Computed values

Q: What does HSE give for ScAlTe2 (P-6m2) (2 + 2 superlattice)?
A: The density of states within about 0.4 eV of the Fermi level is 0.255 states/eV per atom and the highest zone-centre vibration of the computed cell is 281.3 cm⁻¹.

Task: estimate the r²SCAN result for Sc2Cu4Al3Ga3 (P6/mmm) (1 + 1 superlattice).
Answer: volume 15.4 Å³/atom